Calculated properties

ωB97M-V//ωB97X-D3(BJ) gives the gas-phase dissociative electron attachment e⁻ + MgEtCl → MgEt⁻ + Cl (remark: not checked against measurements) a thermochemical threshold Eth(0 K) of 4.07 eV.

rev-vdW-DF2 gives the dissociation of adsorbed SiH2Cl into adsorbed SiH2 and adsorbed Cl on the Ru/Si-terminated (110) surface of CsCl-type RuSi a breaking Si-Cl bond distance at the TS of 3.56 Å, an imaginary frequency of the transition state (magnitude, rigid slab) of 52 1/cm, a net charge on the adsorbate at the saddle point (Bader partitioning) of -0.11 e and a zero-point vibrational energy correction to the forward reaction barrier of -0.05 eV.

r2SCAN+rVV10//rev-vdW-DF2 predicts that SiF-covered Ir(111) (surface cell area 1.03 nm²) has a coverage-dependent average formation energy per adsorbate, θ = 1.0 nm⁻², relative to HF, SiH4 and H2 in the gas phase of -3.64 eV, a coverage-dependent average formation energy per adsorbate, θ = 3.9 nm⁻², relative to HF, SiH4 and H2 in the gas phase of -3.56 eV, a coverage-dependent average formation energy per adsorbate, θ = 5.8 nm⁻², relative to HF, SiH4 and H2 in the gas phase of -3.48 eV, a coverage-dependent average formation energy per adsorbate, θ = 7.8 nm⁻², relative to HF, SiH4 and H2 in the gas phase of -3.32 eV, a coverage-dependent average formation energy per adsorbate, θ = 9.7 nm⁻², relative to HF, SiH4 and H2 in the gas phase of -3.12 eV and a coverage-dependent average formation energy per adsorbate, θ = 10.7 nm⁻², relative to HF, SiH4 and H2 in the gas phase of -2.95 eV.

r2SCAN+rVV10 gives a free-standing (-111) film of 5 cation layers cut from monoclinic (P21/c) Hf0.5Zr0.5O2 (Hf and Zr in alternate planes, with 1 H2O taken up on each face per 44 Å² cell) (remark: not checked against measurements; sensitive to the arrangement of H) a mean cation–O bond length for 3-coordinate O on the lower-vacuum-level side of 2.13 Å, an average Bader charge of O bonded to 3 cations at the surface with the lower vacuum level of -1.31 e, a mean cation–O bond length for 4-coordinate O on the lower-vacuum-level side of 2.19 Å, an average Bader charge of O bonded to 4 cations at the surface with the lower vacuum level of -1.35 e, a mean length of the bonds from μ_2-OH to cations on the lower-vacuum-level face of 2.24 Å and an average Bader charge of OH bridging 2 cations on the termination with the lower vacuum level of -0.70 e.

DFT (r2SCAN) predicts that Er-doped antipolar orthorhombic Pbca Hf0.5Zr0.5O2 with 6.25% Er on the cation sites and 1.56% charge-compensating O vacancies on the O sites (relaxed lattice parameters and positions (zero stress), one Hf15Zr15Er2O63 SQS, no configurational averaging) (remark: not checked against measurements) has a min(apc, bpc, cpc) of 5.042 Å, a second-longest pseudocubic lattice parameter of 5.107 Å and a longest pseudocubic lattice parameter of 5.261 Å.

hybrid DFT (HSE06) predicts that wurtzite-type GaN with calcium substituted on 16.7% and silicon on 16.7% of the cation sites (relaxed lattice parameters and positions (zero stress), one Ga32Ca8Si8N48 SQS, no configurational averaging) (remark: this method missed its lab check) has a theoretical band gap (counting any defect levels) of 2.63 eV.

r2SCAN ΔSCF on r2SCAN+rVV10 geometries gives a C atom (in C11H13Hf; bonded to 3 H and Hf) of reacted HfCp2Me2 (split into C11H13Hf (on O) and CH3 (on Mo)) on (110) surface of molybdenum with a 2×1 superstructure of oxygen in threefold hollows at half-monolayer coverage (at a coverage of 0.89/nm²) (remark: not checked against measurements; other products may be lower) a core-level C 1s binding-energy shift (relative to C bonded to 3 H and Hf in gaseous HfCp2Me2, after adding the adsorbate-free surface's work function) of -0.61 eV, an initial-state part of the C 1s shift (relative to C bonded to 3 H and Hf in gaseous HfCp2Me2, after adding the adsorbate-free surface's work function) of 1.42 eV and a final-state (screening) part of the C 1s shift (relative to C bonded to 3 H and Hf in gaseous HfCp2Me2, after adding the adsorbate-free surface's work function) of -2.03 eV.

optB88-vdW on rev-vdW-DF2 geometries gives an ordered monolayer of the thiol C4H10S (R-SH → RS* + ½ H2, R = butyl) on bare Au(111) surface (remark: this kind of calculation missed its lab check; without the metal adatoms that real thiolates bind; without the herringbone reconstruction) a surface coverage that minimizes the energy per molecule (out of 3.92, 4.58 and 5.49) of 4.58 molecules/nm².